crystal & system & theory & mixing energy relative to isostructural HfZrSe$_4$ and HfZrS$_4$ sheets [meV atom⁻¹] \\
\hline
Hf$_2$Zr$_2$Se$_3$S$_5$ & atomically thin sheet & DFT-PBEsol & 1.590 \\
Hf$_2$Zr$_2$Se$_5$S$_3$ & atomically thin sheet & DFT-PBE & 1.294 \\